DFT results

Crystal, Symmetry, System, Theory, Remark, Result
Si₂₂C₂₂O₃₃H₆₆ model of organosilicate glass (SiCOH) with a methyl-to-silicon ratio of 1, -, "one Ar atom, min.-energy site, 1 cell, d(center–nearest atom) = 2.39 Å in pristine glass, min. contact d(Ar···H) = 2.73 Å", r2SCAN on r2SCAN+rVV10 geometries, not checked against measurements; the glass is a bond-switching model, "solution energy (from the free gas, negative if bound) 0.01 eV"
titanium disilicide (TiSi₂), Fddd, ruthenium replacing titanium, optB86b-vdW on r2SCAN geometries, not checked against measurements, solution energy (against bulk Ru and bulk Ti) 0.48 eV
interstitial In atom in amorphous SiOC with 9% C and no H, -, "charge state 0, averaged over the lowest-energy site in each cell", r²SCAN, not checked against measurements; the glass is a bond-switching model; charge or spin leaves the guest in some cells, solution energy (against bulk In) 1.55 eV; solution energy (against a free In atom) -0.84 eV
extra Al atom in amorphous sp²-bonded BN, -, "charge state +1, E_F at midgap, averaged over the lowest-energy site of each cell", r²SCAN, not checked against measurements; the glass is a bond-switching model, solution energy (against bulk Al) -3.28 eV; solution energy (against a free Al atom) -6.87 eV
"SiO₂ (amorphous, Si:OH = 6:1, model formula Si₃₆O₇₅H₆)", -, "one CO2 molecule, at the minimum-energy site of one simulation cell, centre 3.02 Å from the closest atom of the guest-free glass, closest contact O···O = 2.99 Å", r2SCAN+rVV10, not checked against measurements; the glass is a bond-switching model, "solution energy (from the free gas, negative if bound) -0.53 eV; zero-point correction to the solution energy 0.02 eV"
BPSG dielectric containing three boron and two phosphorus atoms per 14 silicon atoms (represented by Si₂₈B₆P₄O₇₅), -, "one CH4 molecule, min.-energy site, 1 cell, d(center–nearest atom) = 2.93 Å in pristine glass, min. contact d(H···O) = 2.55 Å", PBE0-D3(BJ) on r2SCAN+rVV10 geometries, not checked against measurements; the glass is a bond-switching model, "solution energy (from the free gas, negative if bound) -0.27 eV"
NiSi, Pnma, "N trapped at a vacancy of Ni, N next to 3 Si and 1 Ni, including the vacancy's formation, N taken from NH3 with release of H2, removed Ni referred to the pure element", r²SCAN, not checked against measurements, solution energy (without zero-point energy) 2.97 eV; solution energy (with zero-point energy) 2.56 eV
phosphosilicate glass with one P to eight Si (modelled as Si32P4O74), -, "one Kr atom, at one cell's lowest site, centred 3.29 Å from the nearest atom of the undisturbed glass, closest contact Kr to O 3.32 Å", r2SCAN+rVV10, not checked against measurements; the glass is a bond-switching model, "solution energy (from the free gas, negative if bound) -0.32 eV; zero-point correction to the solution energy 0.01 eV"
CoSi2, Fm-3m, Sn on Si's site, optB86b-vdW on r2SCAN geometries, not checked against measurements, solution energy (against bulk Sn and bulk Si) 1.65 eV
ruthenium monoaluminide (RuAl), Pm-3m, "hydrogen interstitial, lowest-energy site, H coordinated by 2 Ru and 2 Al, relative to gas-phase H₂", PBEsol on rescaled r2SCAN geometries, not checked against measurements, solution energy (without zero-point energy) 0.22 eV; solution energy (with zero-point energy from r2SCAN) 0.33 eV
one K atom inserted into an a-C:H network containing 36% hydrogen, -, "charge state +1, E_F at midgap, averaged over the lowest-energy site of each cell", PBEsol on r2SCAN geometries, not checked against measurements; the glass is a bond-switching model; the glass settled further in some cells, solution energy (against bulk K) -0.26 eV; solution energy (against a free K atom) -1.18 eV
niobium subnitride (Nb₂N), P-31m, "silicon replacing nitrogen, most stable of the symmetry-inequivalent sites, chemical-potential limits from the pure elements or the onset of spontaneous vacancies, other compounds neglected", RPBE on r2SCAN geometries, not checked against measurements, "solution energy (Nb-rich, Si from bulk Si) 1.49 eV; solution energy (N-rich, Si from bulk Si) 3.93 eV"